DFT results

Crystal, Space group, System, Functional, Remark, Result
Ir5Al6, C2/m, -, r2SCAN+SOC, -, DOS within ~0.4 eV of EF 0.243 states/eV per atom
MoZr2HfC4 (11-20), "R3m, #160", 4.8 Å film, BLYP, doubtful: it includes the strain energy of another functional's geometry, specific surface energy 2.72 J m-2